Calculated properties

According to r2SCAN ΔSCF on r2SCAN+rVV10 geometries, a C atom (in C5H7O2; bonded to 3 H and C; C-C 1.49 Å) of reacted acetylacetone (enol) (split into C5H7O2 (on Si) and H (on O)) on dehydrated a-SiO2 (strained, exposed Si sites, 1.4 free OH nm⁻²) (coverage 0.69 per nm²) (remark: not checked against measurements; one small patch, and a learned potential made the glass; the surface is metastable, as it has a lower form; other products may be lower) has a core-level C 1s binding-energy shift (relative to C bonded to 3 H and C in gaseous Hacac, 1.50 Å from its heavy neighbour) of 0.21 eV, an initial-state part of the C 1s shift (relative to C bonded to 3 H and C in gaseous Hacac, 1.50 Å from its heavy neighbour) of 1.03 eV and a final-state (screening) part of the C 1s shift (relative to C bonded to 3 H and C in gaseous Hacac, 1.50 Å from its heavy neighbour) of -0.82 eV.